{"formula": "BeTe", "sg": "F-43m", "case": "+1.6% biaxial strain in the (111) plane", "xc": "B3PW91", "calculated minimum direct energy gap [eV]": 4.686, "observed": "unstrained BeTe (zinc blende, F-43m): smallest direct gap = 4.1 eV (300 K, optical reflection)"}
{"formula": "O6S2Ti", "sg": "P-3m1", "case": "fixed ZrS2O6 cell", "xc": "DD-RSH-CAM", "calculated minimum direct energy gap [eV]": 3.884, "median optical transition energy [eV]": 6.851}